Compound	Symmetry	System	Functional	Result
RuCo2NiSi8	R3m	-	LDA	average DOS within approximately ±0.4 eV of the Fermi level 0.331 states/eV per atom
hexagonal TiPt6Si6	P6/mmm, no. 191	10 GPa	PBE	average DOS within approximately ±0.4 eV of the Fermi level 0.516 states/eV per atom; spin polarisation near the Fermi level 3.74 %; highest spin magnetic moment among all atomic sites 0.306 Bohr magnetons